{"compound": "aqueous oxidation of the Si-As bond of SiH2(OH)-AsH2 (a cluster model of arsenic-doped silicon) by peracetic acid with HF", "system": "3 further explicit waters, etchant at 1 mol/L, its parts already together, an alternative to the lowest path found, multistep oxidation", "method": "LC-ωPBE-D3(BJ)/SMD//B3LYP-D4", "remark": "this method missed its lab check; rough, as a constrained structure stands in for a saddle", "Gibbs energy barrier at 25 °C (largest rise from the reactants or any minimum reached first) [kJ/mol]": 103.6}
{"compound": "Br adsorbed on clean W(110), coverage 14.2 nm⁻²", "system": "reaction HBr(g) → Br(surface) + 1/2 H2(g), 0.85 nm² cell", "method": "r²SCAN+rVV10", "remark": "this method missed its lab check; a rebuilt layer, which a real surface needn't reach", "mean reaction energy (from zero up to this coverage) [eV]": -1.14}
{"compound": "freestanding (111)-oriented monoclinic HfO2 (P21/c) thin film with a thickness of 6 cation layers", "system": "bare, doped with 2 N for O and 1 O vacancy per 49 Å² cell, dopants in the outermost cation layer", "method": "r²SCAN+rVV10", "remark": "not checked against measurements", "mean change on doping in the bond vectors of cation layer 1 (counted from the face near the dopants) [Å]": 0.40, "mean change on doping in the bond vectors of cation layer 2 (counted from the face near the dopants) [Å]": 0.10, "mean change on doping in the bond vectors of cation layer 3 (counted from the face near the dopants) [Å]": 0.02, "mean change on doping in the bond vectors of cation layer 4 (counted from the face near the dopants) [Å]": 0.01, "mean change on doping in the bond vectors of cation layer 5 (counted from the face near the dopants) [Å]": 0.00, "mean change on doping in the bond vectors of cation layer 6 (counted from the face near the dopants) [Å]": 0.00}
{"compound": "4H-SiC", "space_group": "P6_3mc, #186", "system": "Ti_{Si}-Mg_{Si} associate, 4H polytype, charge -1, spin 1/2, on the quasi-cubic site of Si and the quasi-cubic site of Si, about C1 symmetry, nucleus: Ti with 4 C at 1.92 to 2.03 Å, part of the defect, 4.97 Å from the atom with the most spin", "method": "r²SCAN on HSE06 geometries", "remark": "not checked against measurements", "quadrupole coupling eQVzz/h of ⁴⁷Ti [MHz]": -18.4}
{"compound": "adsorbate-free Al (111) facet", "system": "N atom (bonded to 2 H and N) of intact adsorbed N2H4, coverage 0.91 per nm²", "method": "r²SCAN ΔSCF on r²SCAN+rVV10 geometries", "remark": "not checked against measurements", "core-level N 1s binding-energy shift (relative to N bonded to 2 H and N in gaseous N2H4, after adding the adsorbate-free surface's work function) [eV]": -1.58, "initial-state part of the N 1s shift (relative to N bonded to 2 H and N in gaseous N2H4, after adding the adsorbate-free surface's work function) [eV]": 1.57, "final-state (screening) part of the N 1s shift (relative to N bonded to 2 H and N in gaseous N2H4, after adding the adsorbate-free surface's work function) [eV]": -3.15}
{"compound": "additional F atom in a-TaC", "system": "in one cell, at the highest saddle of the easiest endless path, with nearby atoms Ta 2.13, Ta 2.16, C 2.27, Ta 2.27, C 2.32, Ta 2.34, Ta 2.67 Å away, without zero-point energy", "method": "PBEsol on rescaled r²SCAN geometries", "remark": "not checked against measurements; a site's energy may be too low, if the glass itself settled; a most stable site has a host atom moved to another place, and a lower one may have been missed; for H in metallic glasses such barriers are mostly above the measured ones; a learned potential made the glass", "activation energy of diffusion [eV]": 3.02}
{"compound": "cubic Y2O3", "space_group": "Ia-3", "system": "Ca on Y's site next to Zr on Y's site, charge -1, spin 1/2, on the Y site with 6 O at a mean 2.28 Å and the Y site with 6 O at a mean 2.28 Å, about C1 symmetry, nucleus: O with 1 Zr at 2.17 Å, 2 Y at 2.26 to 2.35 Å and 1 Ca at 2.44 Å, 2.17 Å from the atom with the most spin", "method": "HSE06 hybrid DFT", "isotropic ¹⁷O hyperfine coupling a [MHz]": -14.3, "axial ¹⁷O hyperfine coupling b (A∥ = a + 2b) [MHz]": -1.78, "quadrupole coupling eQVzz/h of ¹⁷O [MHz]": -1.42, "field-gradient asymmetry η": 0.58, "net spin on the atom (in its Voronoi cell) [electrons]": 0.014, "net s spin on the atom (in its PAW sphere) [electrons]": 0.002}
{"compound": "the gas-phase protolysis MoCp2Cl2 + HCl → MoCpCl3 + CpH", "method": "ωB97M-V//ωB97X-D3(BJ)", "remark": "this method missed its lab check on activation energies; part of the path wasn't followed, so the barrier may be higher", "activation enthalpy at 298 K (from separated reactants, triplet path) [kJ/mol]": 123.9}
{"compound": "O vacancy near the interface of orthorhombic HfO2(100) on amorphous SiO2", "system": "4.4 Å into the amorphous SiO2 from interface 1, at a site bonded to 2 Si", "method": "HISS", "remark": "one site in one model; not converged with the cell's size; the same calculation in HSE06 missed its lab check", "transition level above valence band of orthorhombic HfO2 (+2/0) [eV]": 4.96}
{"compound": "HF2⁻-induced Si–Si cleavage of SiF3-Si(OH)3 in water (cluster model for Si)", "system": "3 further explicit waters, etchant at 1 mol/L, associative path", "method": "LC-ωPBE-D3(BJ)/SMD//B3LYP-D4", "remark": "this method missed its lab check; in ωB97M-V/SMD it lies below a neighboring minimum, so is no barrier from that side", "Gibbs energy of the first transition state relative to the separated reactants (Si-F forms, 25 °C) [kJ/mol]": 9.2}
{"compound": "MgO", "system": "Pd_{Mg} defect, charge +2, no free-carrier scattering", "method": "PBEsol (partly with r²SCAN force constants) + T-matrix and Boltzmann transport", "remark": "the same calculation in r2SCAN missed its lab check on dopants that give free carriers; the defect's scattering is probably a little low", "lattice thermal conductivity at 300 K (1e17 defects/cm³) [W/(m K)]": 54.2, "lattice thermal conductivity at 300 K (1e18 defects/cm³) [W/(m K)]": 54.0, "lattice thermal conductivity at 300 K (1e19 defects/cm³) [W/(m K)]": 51.9, "lattice thermal conductivity at 300 K (1e20 defects/cm³) [W/(m K)]": 39.6, "lattice thermal conductivity at 300 K (1e21 defects/cm³) [W/(m K)]": 17.8}
{"compound": "amorphous In-Ga-Zn oxide (In:Ga:Zn = 5:1:6)", "system": "O atom (bonded to 4 Zn; 3.66 Å from the defect) at interstitial H (charge -1; as a hydroxyl; nearest metals Zn at 2.5 Å, Zn at 2.6 Å, Ga at 2.7 Å, In at 2.7 Å and In at 2.8 Å)", "method": "LAK on r²SCAN geometries", "remark": "such values missed their lab check; a learned potential made the glass; it may ionize in a larger cell; metals trap two of the electrons, and in HSE06 such forms are almost never as stable as charge +1; includes a lasting rearrangement of the glass", "quadrupole coupling C_Q of ¹⁷O [MHz]": 1.34}
{"compound": "amorphous In-Ga-Zn oxide (In:Ga:Zn = 1:4:1)", "system": "O atom (bonded to 2 Ga and 1 Zn at 1.90 to 2.07 Å), defect-free, quenched sample 7", "method": "r²SCAN with semicore states", "remark": "such values missed their lab check; a learned potential made the glass", "quadrupole coupling C_Q of ¹⁷O [MHz]": 3.89}
{"compound": "RuTi", "space_group": "Pm-3m", "system": "Sn migration by the vacancy mechanism, on Ti's site, paired with a vacancy of Ti", "method": "optB86b-vdW on r²SCAN geometries", "remark": "not checked against measurements; an upper bound; activation energies built on it missed their lab check", "migration barrier (in all three dimensions) [eV]": 2.60, "top of the highest hop in which the guest moves (above the lowest guest-vacancy pair) [eV]": 2.47}
{"compound": "α-Al2O3", "system": "Y_{Al}-N_{O} associate, charge 0, spin 1/2, about C1 symmetry", "method": "HSE06 hybrid DFT", "net spin on all the Al atoms [electrons]": 0.00, "net spin on all the N atoms [electrons]": 0.84, "net spin on all the O atoms [electrons]": 0.13, "net spin on all the Y atoms [electrons]": 0.03}
{"compound": "gas-phase reaction CoCl2 + (CH3)3CNH2 → Co((CH3)3CNH)Cl + HCl", "method": "collision-limit rate theory on ωB97M-V//ωB97X-D3(BJ)", "remark": "this method missed its lab check on rates; no saddle was found, and the real rate may be far lower; the pair may be trapped as a complex", "log10 of an upper bound on the rate constant in cm³ molecule⁻¹ s⁻¹ (100 °C, high-pressure limit)": -21.3, "log10 of an upper bound on the rate constant in cm³ molecule⁻¹ s⁻¹ (200 °C, high-pressure limit)": -18.8, "log10 of an upper bound on the rate constant in cm³ molecule⁻¹ s⁻¹ (300 °C, high-pressure limit)": -17.2, "log10 of an upper bound on the rate constant in cm³ molecule⁻¹ s⁻¹ (400 °C, high-pressure limit)": -16.0}
{"compound": "quartz-type GeO2", "system": "N_{O}-Al_{Ge} associate, charge +1, spin 1/2, about C1 symmetry, nucleus: O with 1 Al at 1.70 Å and 1 Ge at 1.71 Å, 2.56 Å from the atom with the most spin", "method": "r²SCAN on HSE06 geometries", "remark": "in a test radical the isotropic part was over 25% off the all-electron value", "isotropic ¹⁷O hyperfine coupling a [MHz]": -20.8, "axial ¹⁷O hyperfine coupling b (A∥ = a + 2b) [MHz]": -2.93}
{"compound": "lone HF molecule on free-standing 2D h-BN with a tetravacancy of one N and its three neighbours, the pore rim of 6 atoms each carrying one H", "system": "at the transition state for passing through", "method": "HSE06-D3(BJ) on r²SCAN+rVV10 geometries", "calculated gap between the filled and empty levels at Γ (in a periodic sheet of 74 atoms) [eV]": 5.51}
{"compound": "(101) surface of α-cristobalite SiO2 with 4.9 Q³ silanols/nm²", "system": "band of the O-H stretch of OH bonded to Hf (the 3rd highest in wavenumber of 3 such; one mode per cell) at the reacting site before the step Hf-O-H* + InMe3 → Hf-O-InMe2* + CH4 (earlier: HfCl4 binds at O-H and loses Cl as HCl, then H2O replaces the grafted group's Cl with OH, releasing HCl (three times)), 1.6 nm² cell", "method": "r²SCAN+rVV10", "remark": "not checked against measurements", "infrared intensity (per cell, field normal to the surface) [km/mol]": 19}
{"compound": "amorphous In-Ga-Zn oxide (In:Ga:Zn = 1:3:6)", "system": "Zn atom (bonded to 4 O; 2.41 Å from the defect) at interstitial H (charge +1; as a hydroxyl; nearest metals Zn at 2.2 Å, Zn at 2.4 Å, Ga at 2.4 Å, In at 2.7 Å and Zn at 2.8 Å)", "method": "r2SCAN meta-GGA", "remark": "not checked against measurements; a learned potential made the glass; without the cell's charged background, about 0.2 eV higher per unit of positive charge; with the core hole its sign may differ", "initial-state Zn 1s binding-energy shift (relative to its element's mean in the defect-free film) [eV]": 0.18, "initial-state Zn 1s binding-energy shift (relative to the same atom without the defect) [eV]": 0.10}
{"compound": "reaction Ti(N(CH3)2)2Cl2* + SiH3* → Ti(N(CH3)2)2Cl* + SiH3Cl* on Si/Ti-terminated Ti5Si3(0001)", "method": "r²SCAN+rVV10//rev-vdW-DF2", "remark": "this method puts whole depositions too far uphill; run without spin, with rev-vdW-DF2's change with spin added; the program warned about an electronic state", "reaction energy (each species adsorbed separately) [eV]": 0.21}
{"compound": "bare Cu(111)", "system": "C atom (bonded to 3 H and N; one of 6 alike) of intact adsorbed As(NMe2)3, coverage 1.14 per nm²", "method": "r²SCAN on r²SCAN+rVV10 geometries", "remark": "the hole is probably overscreened in this small cell", "Bader charge of C (with the core hole, counting its charge) [e]": -0.77, "adsorbate's gain of Bader electrons with the core hole (which overstates the charge transfer)": 0.51}
{"compound": "amorphous In-Ga-Zn oxide (In:Ga:Zn = 3:1:2)", "system": "11 O atoms (those within 4 Å of the defect) at an O vacancy (charge 0; the missing O was bonded to 3 In and 1 Ga; nearest metals In at 1.5 Å, Ga at 1.8 Å, In at 2.3 Å, In at 2.4 Å and Zn at 3.0 Å)", "method": "r2SCAN meta-GGA", "remark": "not checked against measurements; a learned potential made the glass; it may ionize in a larger cell", "mean initial-state O 1s binding-energy shift (relative to the same atoms without the defect) [eV]": 0.11}
{"compound": "Bi diffusion along the coincidence interface of Cu(111) with Si-terminated 3C-SiC(111)", "system": "matched at 13:9 surface cells, rotated by 13.9°, SiC strained by -1.4% and -1.4%", "method": "r2SCAN meta-GGA", "remark": "this method missed its lab check; an idealized interface", "energy of the substitutional Bi above the most stable state of Bi there [eV]": 0.00, "energy of the pair of substitutional Bi and a vacancy on Cu sites above the most stable state of Bi there [eV]": 0.52}